DFT results

With PBEsol, we obtain for Ca2SnTe3 in Immm (remark: doubtful) a mean high-frequency relative permittivity of 12.44, an orientation-averaged phonon thermal conductivity at room temperature of 2.825 W m-1 K-1, an average lattice thermal conductivity of the isotopically pure crystal at room temperature of 2.873 W m-1 K-1 and an isotropically averaged refractive index n(λ → ∞) of 3.527.

With r2SCAN, we obtain for Li2GeSe3 in Imm2 (+1% biaxial strain in the (001) plane) an energy relative to the unstrained structure of 0.703 meV per atom and a direction-averaged in-plane stress σip (positive for tension) of 0.473 GPa.

With MACE-MPA-0+D3(BJ) (machine-learned potential), we obtain for Mg4SiGeO8 in F-43m a cell volume per atom of 9.9 Å3/atom.

With LDA, we obtain for BiGaO3 (bismuth gallium oxide) in Pcca (ε = +2.4% along [001], all other strain components zero) a calculated minimum direct band gap of 1.937 eV.

With HSE06, we obtain for CaMnCr4Se8 (calcium manganese chromium selenide) in F-43m a hole effective mass (harmonic mean over directions) of 0.599 m_e and a largest on-site spin moment of 4.564 μ_B.

With HSEsol, we obtain for CuTaGeSi in P4/nmm (using the HfCuGeSi cell parameters) an electronic density of states near the Fermi level (within about 0.2 eV) of 0.202 states/eV per atom.

Calculations on HfNbMo2N4 in P2/m (on the lattice of HfZrMo2N4) with r2SCAN yield a calculated band-gap energy of 0.00 eV.

With PET-OMAD-S (machine-learned potential), we obtain for MgZnSe2 (magnesium zinc selenide) in Pmn21 (remark: doubtful: it relaxed to a cell whose proportions differ from the given one's by over 8%) a cell volume per atom of 22.0 Å3/atom.